DFT results

r²SCAN+SOC run on hexagonal Nb₂RhAl₃ (P6₃/mmc), neutral Nb-on-Rh antisite defect, simulation box of 36 atoms finished: near-Fermi-level density of states (DOS, window half-width ≈ 0.4 eV) = 0.585 states/eV per atom
hybrid DFT (HSE06) run on ScRh3Si7 (R-3c), Ga substituting for Si (9-fold site), 1 in 28 finished: near-Fermi-level density of states (DOS, window half-width ≈ 0.4 eV) = 0.062 states/eV per atom
DFT (r2SCAN) run on La4Ni3Pb4 (R3), Sr substituting for La (7-fold site), 1 in 12 finished: near-Fermi-level density of states (DOS, window half-width ≈ 0.4 eV) = 0.655 states/eV per atom
rev-vdW-DF2 run on tetragonal TiV₅W₂ (I4/mmm), Hf replacing Ti, on 1 of 4 sublattice sites finished: near-Fermi-level density of states (DOS, window half-width ≈ 0.4 eV) = 1.414 states/eV per atom
vdW-DF3-opt1 run on tetragonal NbIr₂Co (P4/mmm), Fe replacing Co, on 1 of 8 sublattice sites finished: near-Fermi-level density of states (DOS, window half-width ≈ 0.4 eV) = 0.674 states/eV per atom
HSE12s run on trigonal Nb₈CN₃ (P3̄m1) finished: near-Fermi-level density of states (DOS, window half-width ≈ 0.4 eV) = 0.358 states/eV per atom
vdW-DF run on cubic BaAgAlH₆ (F4̄3m), neutral Al self-interstitial, simulation box of 36 atoms finished: near-Fermi-level density of states (DOS, window half-width ≈ 0.4 eV) = 0.073 states/eV per atom
GAM run on monoclinic TiAl₃Cu (Cm) finished: near-Fermi-level density of states (DOS, window half-width ≈ 0.4 eV) = 0.645 states/eV per atom